Formula  Symmetry  System  Functional  Remark  Conduction-band effective mass [m₀]
C6H6N2O2Te  P-1  at 2 GPa  mBEEF  doubtful  2.68
molybdenum hexafluoride (MoF₆)  Im3̄m  at 6 GPa  rev-vdW-DF2  doubtful  4.46
InSSbSe₂  P3m1  -  HSE06+D3(BJ)  -  0.17
NbO₈Sc₂Ta  P2  -  r2SCAN meta-GGA  -  2.03
C₄H₈N₁₀O₈  P1̄  -  HSE06+D3(BJ)  doubtful  4.27
CdPb₄S₅  I4/mmm  -1% uniaxial strain along [100]  DFT (PBEsol)  -  0.24
Sr3V2O8  R-3m  +3% biaxial strain in the (0001) plane  DFT-LDA  -  1.81
C₂₂H₈NiO₆S₁₂  P2₁/c  at 3 GPa  MGGAC  -  1.83